First-principles data

Compound, Space group, System, Functional, Remark, Result
Ge3F8, P21/c, "(011) surface, ending in Ge over F", r²SCAN+rVV10, -, filled surface states above valence top 0.30 eV; tensile surface stress averaged over directions 0.3 N/m
C9H7NO4Zn, C2/c, "point defect V_H, Wyckoff site 8f, x = 0.23, y = 0.17, z = 0.12, chemical potentials fixed by the decomposition phases", r²SCAN+rVV10 with HSE06 band edges, -, formation energy with Fermi level at valence band top (charge +1) -1.04 eV; formation energy with Fermi level at valence band top (charge 0) 1.30 eV; formation energy with Fermi level at valence band top (charge -1) 4.49 eV
HfGe2O6, C2/c, "point defect V_O, 8f site, fractional coordinates 0.13, 0.49, 0.95", r²SCAN with HSE06 band edges, -, zero phonon line (hole capture at charge -1) 4.92 eV; relaxation energy (hole capture at charge -1) 1.18 eV; mean phonon energy (hole capture at charge -1) 66 meV; classical barrier to nonradiative capture (hole capture at charge -1) 2.96 eV; emission peak if radiative (hole capture at charge -1) 3.74 eV; emission width at 300 K (hole capture at charge -1) 0.71 eV
Zn2MoO7Te, P2_1, point defect Te_Mo, r²SCAN with HSE06 band edges, further charges may be stable, zero phonon line (hole capture at charge -2) 2.71 eV; relaxation energy (hole capture at charge -2) 0.91 eV; mean phonon energy (hole capture at charge -2) 40 meV; lower bound on the Huang Rhys factor (hole capture at charge -2) 23.1; classical barrier to nonradiative capture (hole capture at charge -2) 0.88 eV; emission peak if radiative (hole capture at charge -2) 1.79 eV
monoclinic hafnium molybdate, C2/c, "point defect N_O, 8f site, fractional coordinates 0.13, 0.46, 0.66", r²SCAN with HSE06 band edges, -, transition level above valence band (+3/+2) 1.36 eV; transition level below conduction band (+3/+2) 3.01 eV
silver dicyanamide, Pnma, "(001) surface plane, N-terminated, with CN and AgC beneath, from the bulk band edges", HSE06, -, ionization potential 7.09 eV
m-zirconium dioxide, -, Ti_Zr–N_O pair, HSE06, -, binding energy (positive if they attract) (N_O(+4) + Ti_Zr(0) → N_O–Ti_Zr(+4)) 0.75 eV; binding energy (positive if they attract) (N_O(+2) + Ti_Zr(0) → N_O–Ti_Zr(+2)) 0.67 eV; binding energy (positive if they attract) (N_O(-1) + Ti_Zr(0) → N_O–Ti_Zr(-1)) 0.11 eV; binding energy (positive if they attract) (N_O(-1) + Ti_Zr(-1) → N_O–Ti_Zr(-2)) -0.27 eV
Ir3LaSi7, R-3c, "(11-23) surface plane, La-terminated, with Si beneath and, on the other side, Si-terminated, with Si and 2 Si beneath", r²SCAN, -, mean surface energy 1.37 J/m²; mean tensile surface stress averaged over directions 2.8 N/m